First-principles data

InLaO<sub>3</sub> (No. 11) by HSE -> lattice constant a 6.153 Å, lattice constant b 4.090 Å, lattice constant c 6.766 Å, density 6.128 g/cm³, mean distance to the nearest neighbour 2.130 Å, β of the conventional cell 106.2 °
MgO<sub>4</sub>V<sub>2</sub> (No. 141), Mg-site Ta (Ta<sub>Mg</sub>), 1-in-4 replacement by optB88-vdW (remark: not the ground state; doubtful: the cells may differ in a second way, such as a distortion that only some of them made, so their differences needn't come from the stated change) -> density of states within about 0.4 eV of the Fermi level 0.563 states/eV per atom
(010)-oriented MgSn<sub>5</sub>Te<sub>6</sub> surface (No. 12), thickness t = 13.2 Å by vdW-DF3-opt1 -> ionization energy 4.72 eV
Al<sub>12</sub>Mo<sub>2</sub>NbTi (No. 139), neutral Mo vacancy (VMo), calculated in a cell of 32 atoms by r²SCAN -> density of states within about 0.4 eV of the Fermi level 0.251 states/eV per atom
(101)-oriented Hf<sub>8</sub>Sn surface (No. 139), thickness t = 7.8 Å by r²SCAN+SOC -> density of states within about 0.2 eV of the Fermi level 1.254 states/eV per atom
STe<sub>5</sub> (No. 1) by r²SCAN+D3(BJ) -> density 5.630 g/cm³, mean distance to the nearest neighbour 2.650 Å, lattice constant a 4.444 Å, lattice constant b 7.101 Å, lattice constant c 7.278 Å, mean distance from S to its 2 nearest neighbours 2.486 Å
(010)-oriented Nb<sub>2</sub>O<sub>8</sub>RuW surface (No. 65), thickness t = 10.3 Å by PET-OMat-S (machine-learned potential) -> surface energy 0.73 J/m2
(010)-oriented Al<sub>2</sub>Cs<sub>2</sub>P<sub>2</sub>S surface (No. 12), thickness t = 7.9 Å by HSE -> mean distance to the nearest neighbour 2.636 Å, distance between the film's outermost nuclei 6.890 Å, shortest distance between two atoms 2.250 Å
(100)-oriented Ca<sub>2</sub>S<sub>4</sub>Sn surface (No. 55), thickness t = 14.1 Å by HSE -> calculated smallest direct gap 1.758 eV
(100)-oriented CeCoGeH surface (No. 129), thickness t = 9.9 Å by GGA-PBEsol -> surface energy 1.50 J/m2
AgPt (No. 129) by HSE -> calculated band gap 0.00 eV
(110)-oriented SnTi<sub>2</sub>V surface (No. 123), thickness t = 4.7 Å by HSE03 -> density of states within about 0.2 eV of the Fermi level 0.446 states/eV per atom, spin polarisation near the Fermi level 1.34 %, largest spin moment on one atom 2.271 μB
(100)-oriented O<sub>3</sub>V<sub>2</sub> surface (No. 12), thickness t = 9.9 Å by HSE -> calculated band gap 0.00 eV; vs lab value: bulk O3V2 (phase not stated): band gap 0.66 eV (low-temperature insulating phase)
HfRhNiZn (I-4m2), (100) surface, 4.0 Å film by r²SCAN -> density of states within about 0.2 eV of the Fermi level 0.651 states/eV per atom
(0001)-oriented In<sub>2</sub>Te surface (No. 164), thickness t = 11.0 Å by HSE (remark: doubtful: it includes the strain energy of another functional's geometry) -> surface energy 0.24 J/m2
Al<sub>2</sub>O<sub>5</sub>Sn (No. 63), Sn-site Sb (SbSn), 1-in-6 replacement by rMS-RPBEl -> net spin moment of the cell 0.999 μB, largest spin moment on one atom 0.272 μB
Nb2W4C3N3 (P3m1), Ta substituting for Nb (next to 6 C), 25% Ta by TPSS -> density of states within about 0.4 eV of the Fermi level 0.266 states/eV per atom
CuInSn (No. 166) by HSE -> calculated band gap 0.00 eV
FeSb<sub>5</sub>Ti<sub>10</sub> (No. 5), neutral Ti vacancy (VTi) (15-fold site), 32-atom supercell, elemental reference states by r²SCAN (remark: doubtful) -> formation energy 1.82 eV
Co<sub>10</sub>IrNi<sub>2</sub>Rh (No. 6) by r²SCAN (remark: doubtful: it includes the strain energy of another functional's geometry) -> energy of mixing from RhCo5Ni and IrCo5Ni in the R3m structure -0.976 meV/atom
(100)-oriented Au<sub>4</sub>Cu<sub>4</sub>In surface (No. 87), thickness t = 12.1 Å by HSE (remark: doubtful) -> density of states within about 0.2 eV of the Fermi level 0.311 states/eV per atom
(10-10)-oriented CoSn surface (No. 194), thickness t = 10.0 Å by HSE -> work function 4.17 eV
La3Zn8In3 (C2/m), Mg substituting for In (8-fold site), 1 in 6 by r²SCAN -> substitution energy 0.29 eV
(11-20)-oriented AlInPSb surface (No. 160), thickness t = 8.4 Å by HSEsol+SOC -> calculated band gap 1.36 eV
Al<sub>2</sub>SiZr (No. 139) by vdW-DF-C09 (remark: doubtful: it includes the strain energy of another functional's geometry) -> formation energy -0.51 eV/atom
AlGaInSb<sub>3</sub> (No. 6), Al-site Pb (PbAl) (site 2 of 2), 1-in-4 replacement by r²SCAN -> calculated gap between filled and empty levels 0.000 eV
Cl<sub>3</sub>H<sub>2</sub>ILa<sub>2</sub> (No. 156), Cl-site F (FCl) (site 2 of 3), 1-in-12 replacement by SevenNet-0+D3(BJ) (machine-learned potential) -> substitution energy -1.52 eV
RuPt5Pd4 (P4/mmm), (110) surface, 5.8 Å film by r²SCAN -> mean distance to the nearest neighbour 2.692 Å, distance between the film's outermost nuclei 4.009 Å, shortest distance between two atoms 2.632 Å
Co<sub>6</sub>NiTi<sub>5</sub> (No. 71) by GGA-PBEsol (remark: without LO-TO splitting) -> highest zone-center phonon frequency 328 cm-1
Au<sub>2</sub>CTi<sub>2</sub> (No. 166) by AM05 (remark: doubtful: it includes the strain energy of another functional's geometry) -> formation energy -0.60 eV/atom
Ga<sub>4</sub>SSe<sub>3</sub> (No. 26), neutral Ga vacancy (VGa) (site 3 of 4), calculated in a cell of 32 atoms by r²SCAN+D3(BJ) -> mean outward shift of the defect site's first shell of neighbours -0.247 Å, largest shift of a host atom 1.255 Å
Cu<sub>2</sub>In<sub>3</sub>Y<sub>3</sub> (No. 157), neutral Cu on the In site (CuIn), 24-atom supercell, elemental reference states by HSE (remark: doubtful: it includes the strain energy of another functional's geometry) -> formation energy 0.92 eV